First-principles data

O vacancy near the interface between amorphous HfO$_2$ and monolayer WS$_2$, HfO$_2$ on top, within a-HfO$_2$, 6.1 Å beyond interface 1, first shell of 3 Hf by r2SCAN+rVV10 (remark: one site in one model; one charge is only metastable; the same calculation in HSE06 missed its lab check) => CTL (+1/0) referenced to the VBM of single-layer WS$_2$ 2.43 eV